Crystal, Method, Remark, Reaction energy (each species adsorbed separately) [eV]
CH2C(C)CC(CH)CH* → CH2C(C)CCCH* + CH* on Ru(10-15), rev-vdW-DF2, not checked against measurements, -0.88